Formula & System & Functional & Remark & Change in adsorbate binding energy from the clean surface (positive = weakened, negative = strengthened) [eV] \\
\hline
OH adsorbed on Mo(321) precovered with 1.2 PhEt per nm² & 1.67 nm² cell, PhEt: ethylbenzene & r²SCAN+rVV10//rev-vdW-DF2 & the same calculation in rev-vdW-DF2 missed its lab check on clean surfaces; the clean surface's cell may differ in width & 0.04 \\
Ru(CH2CHCH2)2(cod) adsorbed on Ru(0001) precovered with 10.1 H per nm² & 1.59 nm² cell, cod: 1,5-cyclooctadiene & rev-vdW-DF2 & this method missed its lab check on clean surfaces; it may split as it lands; the search may have missed a lower arrangement of the layer & 0.21 \\